- Mg3PdIn [C2/m, monoclinic], (001) face, 8.7 Å film: SCAN+rVV10 (remark: doubtful) density of states within about 0.2 eV of the Fermi energy 0.552 states/eV per atom
- TaNb9C5 [P3m1]: PBEsol density of states within about 0.4 eV of the Fermi energy 0.488 states/eV per atom